First-principles data

Formula; Space group; Method; net spin moment [μB per atom]
NaPt3H4; Pm-3n; r2SCAN meta-GGA; 0.00
Y2ScAlO6; P21/c; r2SCAN meta-GGA; 0.00
V2CH; Pbcn; r2SCAN meta-GGA; 0.00
BaCd(SO4)2; P321; HSE06 hybrid DFT; 0.00